Computed values

Q: What does detailed balance with unit sticking on r2SCAN+rVV10//rev-vdW-DF2 give for CH3C(CH2)CH3_ads on molybdenum (321) (remark: the same calculation in rev-vdW-DF2 missed its lab check on binding energies)?
A: The common logarithm of the desorption rate coefficient k_des in s⁻¹ at 200 °C is -3.6, the common logarithm of the desorption rate coefficient k_des in s⁻¹ at 300 °C is 0.0 and the common logarithm of the desorption rate coefficient k_des in s⁻¹ at 400 °C is 2.4.